First-principles data

crystal, system, theory, remark, result
an extra C atom in amorphous MoN, "mean over cells, without zero-point energy", RPBE on rescaled r2SCAN geometries, "not checked against measurements; the glass itself settled at a saddle, which makes this unsure; leaves out a cell with no converged saddle; for H in metallic glasses such barriers are mostly above the measured ones; a learned potential made the glass", "activation energy of permeation (per atom, from diamond) 3.03 eV"
excess argon atom in a-Ru₅₀Ta₅₀, "in one cell, at the highest saddle of the easiest endless path, with nearby atoms Ru 2.33, Ru 2.45, Ta 2.45, Ta 2.54, Ta 2.71, Ta 3.03 Å away, without zero-point energy", RPBE on rescaled r2SCAN geometries, not checked against measurements; the chain of hops may not join up in DFT; for H in metallic glasses such barriers are mostly above the measured ones; a learned potential made the glass, "activation energy of permeation (per atom, from Ar gas) 9.05 eV; activation energy of diffusion 2.56 eV"
an extra B atom in amorphous Ta4N5, "mean over cells, without zero-point energy", r²SCAN, not checked against measurements; the chain of hops may not join up in DFT; for H in metallic glasses such barriers are mostly above the measured ones; a learned potential made the glass, "activation energy of permeation (per atom, from α-rhombohedral B) 2.52 eV"
excess chlorine atom in a-Al₆₀Ti₄₀, "one cell, highest-energy saddle of the lowest-barrier percolating path, nearby atoms: Al 2.24 Å, Ti 2.35 Å, Ti 2.42 Å, ZPE omitted", PBEsol on rescaled r2SCAN geometries, not checked against measurements; for H in metallic glasses such barriers are mostly above the measured ones; a learned potential made the glass, "activation energy of permeation (per atom, from Cl2 gas) 1.29 eV"
an extra H atom in amorphous Ru72B28, "in one cell, at the highest saddle of the easiest endless path, with nearby atoms Ru 1.69, Ru 1.70, Ru 1.78 Å away, without zero-point energy", PBEsol on rescaled r2SCAN geometries, the same calculation in r2SCAN missed its lab check on diffusion barriers; for H in metallic glasses such barriers are mostly above the measured ones; a learned potential made the glass, "activation energy of permeation (per atom, from H2 gas) 0.60 eV; activation energy of diffusion 0.90 eV"
excess nitrogen atom in a-W₆₄B₂₀N₁₆, "in one cell, at the highest saddle of the easiest endless path, with nearby atoms B 1.47, B 1.48, W 2.13, W 2.14, W 2.31 Å away, without zero-point energy", r²SCAN, "not checked against measurements; exchange with the host's own atoms wasn't searched, and may be easier; for H in metallic glasses such barriers are mostly above the measured ones; a learned potential made the glass", "activation energy of permeation (per atom, from N2 gas) 1.47 eV; activation energy of diffusion 2.28 eV"